At the RPBE on rescaled r2SCAN geometries level, Cl bound to the Ti vacancy in hexagonal AlTi2N [P6_3/mmc] (Cl with 3 Ti neighbors, one Al vacates its site to form the antisite Al_Ti) (remark: not checked against measurements) shows an interstitial Cl–vacancy binding energy without zero-point correction (positive = attractive) of 2.40 eV and a Cl–vacancy binding energy (relative to interstitial Cl, positive for attraction, with r2SCAN ZPE correction) of 2.41 eV. According to RPBE on rescaled r2SCAN geometries, Cl bound to the Si vacancy in orthorhombic RhSi (rhodium silicide) [Pnma] (Cl coordination: 6 Rh + 2 Si) (remark: not checked against measurements) has an interstitial Cl–vacancy binding energy without zero-point correction (positive = attractive) of 4.59 eV and a Cl–vacancy binding energy (relative to interstitial Cl, positive for attraction, with r2SCAN ZPE correction) of 4.60 eV. At the r2SCAN+rVV10 on rescaled r2SCAN geometries level, Cl bound to the N vacancy in tetragonal Nb4N3 [I4/mmm] (energetically preferred site on the nitrogen sublattice, chlorine adjacent to 6 Nb and 8 N) (remark: not checked against measurements; includes the vacancy's move to another kind of site) shows an interstitial Cl–vacancy binding energy without zero-point correction (positive = attractive) of 0.85 eV and a Cl–vacancy binding energy (relative to interstitial Cl, positive for attraction, with r2SCAN ZPE correction) of 0.84 eV. According to RPBE on rescaled r2SCAN geometries, Cl bound to the C vacancy in trigonal W2C (ditungsten carbide) [P-31m] (energetically preferred site on the carbon sublattice, chlorine adjacent to 6 W and 7 C) (remark: not checked against measurements; includes the vacancy's move to another kind of site) has an interstitial Cl–vacancy binding energy without zero-point correction (positive = attractive) of 0.87 eV and a Cl–vacancy binding energy (relative to interstitial Cl, positive for attraction, with r2SCAN ZPE correction) of 0.87 eV.